Calculated properties

GGA-PBE predicts that the (010) surface of FeB-type TiSi (Pnma) (3.6 Å film) has a work function of 4.3 eV.

GGA-PBEsol predicts that the RuRhAl2 (110) surface (P4/mmm, no. 123) (10.5 Å slab) has a work function of 4.8 eV.

optB86b-vdW predicts that a (111)-oriented film of titanium hydride (t ≈ 8 Å, outermost H atoms replaced with F) has a work function of 4.3 eV.

r²SCAN predicts that a (110)-oriented film of CoFe (t ≈ 12 Å, outermost Fe atoms replaced with Mn) has a work function of 4.7 eV.

GGA-PBE predicts that the (11-20) surface of Fe2SeTe (P-6m2) (6.0 Å film) has a work function of 5.0 eV.

GGA-PBE predicts that the PdNiGeSi (100) surface (Pmn21, no. 31) (5.2 Å slab) has a work function of 4.4 eV.

GGA-PBE predicts that the delta-tungsten mononitride (11-20) surface (P-6m2, no. 187) (10.0 Å slab) has a work function of 4.5 eV. Experimentally, WN (phase not stated) has a work function of 5 eV.

r²SCAN predicts that the (001) surface of TiAl2 (Cmcm) (7.5 Å film) has a work function of 4.3 eV.